Computed values

NiAs-type nickel(II) telluride, (11-20) facet, film 9.9 angstroms in thickness by PBEsol → surface energy γ 0.72 J/m²
TiPdNi2Si4 in Pm, #6 by PBEsol → density of electronic states g(E) within roughly 0.4 eV on either side of the Fermi level 0.549 states/eV per atom